Simulation summary

formula, space group, case, method, remark, result
lanthanum telluride LaTe3, Cmcm, "sheet, 2-layer stack", PBE+D4, doubtful, average DOS within approximately ±0.2 eV of the Fermi level 0.249 states/eV per atom
rutile VO2, P42/mnm, -, PBE, -, average DOS within approximately ±0.2 eV of the Fermi level 0.513 states/eV per atom; spin polarisation of the electronic states near the Fermi level 96.65 %; largest local spin magnetic moment μ_spin 1.051 μB
ruthenium cobalt silicide RuCoSi2, -, "(100) film, ~9 Å thick", LDA, -, average DOS within approximately ±0.2 eV of the Fermi level 0.504 states/eV per atom
FeCoNi intermetallic, Imm2, "(0 1 0)-oriented surface, slab thickness = 8.8 Å", PBEsol, -, average DOS within approximately ±0.2 eV of the Fermi level 1.178 states/eV per atom; spin polarisation of the electronic states near the Fermi level -69.14 %; largest local spin magnetic moment μ_spin 2.834 μB
ZrN, P63/mmc, "(10-10) surface, 8.2 Å film", PBE, -, average DOS within approximately ±0.2 eV of the Fermi level 0.378 states/eV per atom
HfSeTe, P3m1, "sheet, 3 layers", vdW-DF-C09, -, average DOS within approximately ±0.2 eV of the Fermi level 0.202 states/eV per atom
GaAl intermetallic, R-3m, "(10-10)-oriented surface, slab thickness = 10.0 Å", PBEsol, doubtful, average DOS within approximately ±0.2 eV of the Fermi level 0.393 states/eV per atom
palladium nickel silicide PdNiSi2, -, "(010) film, thickness t ≈ 11 Å (ordered-cell indices), Sn substitution at the outermost Si sites", PBE, -, average DOS within approximately ±0.2 eV of the Fermi level 0.407 states/eV per atom
Ni, Fm-3m, "(0 0 1)-oriented surface, slab thickness = 8.8 Å", PBE, -, average DOS within approximately ±0.2 eV of the Fermi level 1.734 states/eV per atom; spin polarisation of the electronic states near the Fermi level -80.59 %; largest local spin magnetic moment μ_spin 0.735 μB
TiMnGa2 intermetallic, Pmmm, -, PBE, -, average DOS within approximately ±0.2 eV of the Fermi level 0.712 states/eV per atom; mean Fermi velocity ⟨vF⟩ 3.208 10⁵ m/s; spin polarisation of the electronic states near the Fermi level 14.15 %; largest local spin magnetic moment μ_spin 2.483 μB
B1 InN, -, "(0 0 1)-oriented surface, slab thickness = 4.7 Å", PBE+D3, doubtful, average DOS within approximately ±0.2 eV of the Fermi level 0.118 states/eV per atom
SrAu2As2, P4/nmm, "(100) surface, 4.5 Å film", PBE, -, average DOS within approximately ±0.2 eV of the Fermi level 0.421 states/eV per atom
Ti2S3Se, Cm, -, LDA, doubtful, average DOS within approximately ±0.2 eV of the Fermi level 0.357 states/eV per atom
lanthanum palladium germanide LaPd2Ge2, I4/mmm, "(1 0 0)-oriented surface, slab thickness = 8.8 Å", WC, -, average DOS within approximately ±0.2 eV of the Fermi level 0.643 states/eV per atom
Nb3CN2, Immm, "(0 0 1)-oriented surface, slab thickness = 9.5 Å", PBEsol, -, average DOS within approximately ±0.2 eV of the Fermi level 0.475 states/eV per atom
rutile-type RuO2, -, "(1 0 0)-oriented surface, slab thickness = 6.7 Å", PBEsol, -, average DOS within approximately ±0.2 eV of the Fermi level 0.686 states/eV per atom